Calculated properties

the second transition state in the aqueous oxidation of the Si-P bond of SiH2(OH)-PH2 (a cluster model of phosphorus-doped silicon) by H2O2 with NH3 (3 further explicit waters, etchant at 1 mol/L, its parts already together, multistep oxidation; at this point: P-O forms, Si-P breaks, O-O breaks and H transfer) was studied in B3LYP-D4/C-PCM, where its length of the Si–P bond to the leaving group equals 2.459 Å and its modulus of the imaginary frequency ω_i equals 307 cm-1.